Calculated properties

Crystal; Space group; Method; Remark; Result
paraelectric K2SeO4; -; DFT-r2SCAN; -; "gap slope with pressure 97.0 meV/GPa; calculated gap slope with log volume -2.77 eV; calculated least direct gap slope with log volume -2.77 eV; hydrostatic bulk modulus 28.6 GPa"
AuC3NH5Cl; #11; r2SCAN+rVV10; -; "gap slope with pressure -248 meV/GPa; calculated gap slope with log volume 3.10 eV; calculated least direct gap slope with log volume 2.67 eV; hydrostatic bulk modulus 12.5 GPa"
GaRuO4; P21/c; DFT-r2SCAN; -; "gap slope with pressure -5.8 meV/GPa; calculated gap slope with log volume 1.30 eV; calculated least direct gap slope with log volume 1.51 eV; log moment slope with log volume 0.63; hydrostatic bulk modulus 222 GPa"
Cd2TeS; P3m1; r2SCAN+rVV10; -; "gap slope with pressure 14.0 meV/GPa; calculated gap slope with log volume -0.70 eV; calculated least direct gap slope with log volume -0.70 eV; hydrostatic bulk modulus 49.9 GPa"
BaInAsO; #26; r2SCAN+rVV10; -; "gap slope with pressure 6.3 meV/GPa; calculated gap slope with log volume -0.30 eV; calculated least direct gap slope with log volume -1.05 eV; hydrostatic bulk modulus 47.1 GPa"
Sr11LaFe6Mo6O36; #1; r2SCAN+U; -; "gap slope with pressure -17.9 meV/GPa; calculated gap slope with log volume 2.97 eV; calculated least direct gap slope with log volume 2.63 eV; log moment slope with log volume 0.17; hydrostatic bulk modulus 166 GPa"
SrMgSbI; R-3m; r2SCAN+rVV10; -; "gap slope with pressure -26.5 meV/GPa; calculated gap slope with log volume 0.56 eV; calculated least direct gap slope with log volume -1.66 eV; hydrostatic bulk modulus 21.1 GPa"
RhTiF6; #2; r2SCAN+U; -; "gap slope with pressure -35.1 meV/GPa; calculated gap slope with log volume 0.77 eV; calculated least direct gap slope with log volume 0.80 eV; log moment slope with log volume 0.12; hydrostatic bulk modulus 22.0 GPa"
Bi2TeO5; #14; DFT-r2SCAN; -; "gap slope with pressure -164 meV/GPa; calculated gap slope with log volume 5.11 eV; calculated least direct gap slope with log volume 4.57 eV; hydrostatic bulk modulus 31.2 GPa"
Ag3IrF6; #14; DFT-r2SCAN; -; "gap slope with pressure 6.2 meV/GPa; calculated gap slope with log volume -0.31 eV; calculated least direct gap slope with log volume -0.31 eV; hydrostatic bulk modulus 49.0 GPa"
Ba8Sr3CaW4O24; #2; DFT-r2SCAN; -; "gap slope with pressure 12.4 meV/GPa; calculated gap slope with log volume -1.41 eV; hydrostatic bulk modulus 113 GPa"
IrPSe; #29; DFT-r2SCAN; -; "gap slope with pressure -4.7 meV/GPa; calculated gap slope with log volume 0.86 eV; calculated least direct gap slope with log volume -2.45 eV; hydrostatic bulk modulus 182 GPa"
T′-Nd2CuO4; I4/mmm; DFT-r2SCAN; "4f levels left out; 4f moments left out"; "gap slope with pressure 3.1 meV/GPa; calculated gap slope with log volume -0.46 eV; calculated least direct gap slope with log volume -0.24 eV; log moment slope with log volume 0.12; hydrostatic bulk modulus 147 GPa"
La4MgSi3O13; P63; DFT-r2SCAN; -; "gap slope with pressure 30.6 meV/GPa; calculated gap slope with log volume -3.85 eV; calculated least direct gap slope with log volume -3.99 eV; hydrostatic bulk modulus 126 GPa"
Ba2SeS6; #2; r2SCAN+rVV10; -; "gap slope with pressure -11.6 meV/GPa; calculated gap slope with log volume 0.34 eV; calculated least direct gap slope with log volume -0.20 eV; hydrostatic bulk modulus 29.2 GPa"
AgMg2AlS4; I-42m; DFT-r2SCAN; -; "gap slope with pressure 64.3 meV/GPa; calculated gap slope with log volume -4.12 eV; calculated least direct gap slope with log volume -4.06 eV; hydrostatic bulk modulus 64.1 GPa"